[HSE06 hybrid DFT] Ge-I, substitutional magnesium impurity (MgGe), at the measured lattice, charge -1, spin 1/2, about Cs symmetry, nucleus: Ge with 3 Ge at 2.42 Å and 1 Mg at 2.57 Å, with the most spin (remark: not fully relaxed; probably depends on the cell's size; sensitive to the k-mesh; the isotropic part lacks core polarization): a_iso(⁷³Ge) = -18.7 MHz, ⁷³Ge axial hyperfine parameter b (defined by A∥ = a + 2b) = -13.0 MHz
[r2SCAN meta-GGA] hydrogen–oxygen-vacancy complex in the vicinity of the Si(001)–SiO2 interface, 1.1 Å deep in a-SiO2, measured from interface 1 (remark: one site in one model; this method missed its lab check): Si-H bond length, charge state +1 = 1.465 Å, harmonic ν(Si-H) at charge state +1 = 2324 cm-1, Si-H stretching-mode wavenumber including anharmonicity, charge state +1 = 2265 cm-1, harmonic Si-D stretching-mode wavenumber in the +1 charge state = 1672 cm-1, ν_anh(Si-D), charge +1 = 1642 cm-1
[DD-r²SCAN] zinc-blende BAs, vacancy-silicon pair (VB–SiAs), lowest-energy configuration for each charge state (remark: not checked against measurements): (0/-) level relative to the valence band maximum = 0.64 eV, pressure coefficient of ε(0/-1) − E_V = -9 meV/GPa, pressure coefficient of the depth of the (0/-1) charge transition level below the conduction band edge = 3 meV/GPa
[HSE06 on r²SCAN geometries] Ga-Zn-O in the amorphous phase (Ga:Zn at. ratio 1:2), O atom (bonded to 1 Ga and 2 Zn at 1.83 to 1.99 Å), non-defective cell, melt-quench realization 7 (remark: such values missed their lab check; a learned potential made the glass): electric quadrupole coupling constant C_Q of the O-17 nucleus = 3.97 MHz
[ωB97X-D3(BJ)] gaseous La(NH2)(OiPr)2, name: amidodiisopropoxolanthanum: net atomic charge of lanthanum in the Hirshfeld scheme = 0.99 e, stockholder (Hirshfeld) charge on the amido ligand = -0.32 e, Hirshfeld charge on each isopropoxo ligand = -0.34 e
[r²SCAN-D4//ωB97X-D3(BJ)] homogeneous gas reaction in which Rh(CH2CHCH2)(CO)2 oxidatively adds SiH4 to afford RhH(CH2CHCH2)(SiH3)(CO)2 (remark: the same calculation in ωB97M-V missed its lab check on activation energies; a lower saddle may exist; part of the path wasn't followed, so the barrier may be higher): enthalpy barrier at 298 K for the singlet channel relative to the free reactants = -1.4 kJ/mol
[r²SCAN+rVV10] pyridine adsorbed on AlN(0001), with OH on three in four of the top Al atoms and H2O on the rest, adsorbed without dissociation, 1.00/nm² (remark: the slab has an unscreened polarization field; the surface is metastable, as it has a lower form): min. d(H···N), H-bond with surface O-H as the donor = 1.50 Å
[DD-r²SCAN] 4H-SiC [P63mc], B on C's site next to a vacancy of Si, on the hexagonal site of C and the hexagonal site of Si, net spin 0 μB at charge +1 and 1 μB at charge 0 (remark: one charge is never the lowest (negative U); the same atoms are lower as another defect; the spin is unsure; it has rearranged away from the named sites): configuration coordinate displacement ΔQ for the +1/0 transition = 1.65 amu^½ Å, largest shift in atomic position between the relaxed +1 and 0 charge states = 0.19 Å
[RPBE//r²SCAN+rVV10] HBr/GaN(10-10) (6.1 molecules nm⁻² adsorbed on the clean surface), 0.99 nm² supercell: E_vac(modified) − E_vac(unmodified), each relative to the potential deep in the slab = 1.49 eV
[r²SCAN+rVV10 on r²SCAN geometries] single interstitial Pt atom in a-Si3N4, lowest-energy site per supercell, averaged over supercells (remark: not checked against measurements; a learned potential made the glass; the guest binds to a flaw of the glass in some cells): (2+/0) level relative to the valence band maximum = 0.62 eV
[r2SCAN meta-GGA] niobium boride NbB2 [P6/mmm, #191], vacancy-mediated tantalum diffusion, occupying the Nb lattice site, associated with a missing Nb atom: QTAIM (Bader) net atomic charge of Ta at the saddle point = 1.28 e, Ta magnetic moment at the saddle point = 0.59 μ_B, defect relaxation volume in the saddle-point configuration = 2.7 Å³, closest Ta-B contact in the saddle-point configuration = 2.14 Å, closest Ta-Nb contact in the saddle-point configuration = 2.74 Å
[ωB97M-V/SMD//B3LYP-D4] the second transition state in the aqueous cleavage of the Si-O bond of SiF3-OSi(OH)3 (a cluster model of SiO2) by OH⁻, no further explicit waters, etchant at 1 mol/L, associative path; at this point: Si-O breaks and H transfer: Wiberg bond order (WBO) of the silicon–oxygen bond to the leaving group = 0.12, intrinsic atomic orbital (IAO) charge on the Si center = 2.09 e, IAO charge on the leaving O = -1.12 e